Simulation summary

rev-vdW-DF2 predicts that the (001) surface of IrGe [Pnma] (12.5 Å film) has a workfunction of 4.82 eV. GGA-PBEsol gives the (100) surface plane of Ba₂PdO₃ [Immm, orthorhombic] (t_film = 9.7 Å) a computed Eg of 0.00 eV. GGA-PBEsol predicts that the (001) surface of IrO2 [P42/mnm] (8.0 Å film) (remark: doubtful: it includes the strain energy of another functional's geometry) has a γ_surf of 2.77 J/m^2. r²SCAN predicts that HfZr₃Al₁₂ [Amm2, orthorhombic] has a N(E) within ~0.4 eV of EF of 0.268 states/eV per atom and a mixing enthalpy with respect to Fmmm ZrAl₃ and Fmmm HfAl₃ of 0.216 meV/atom.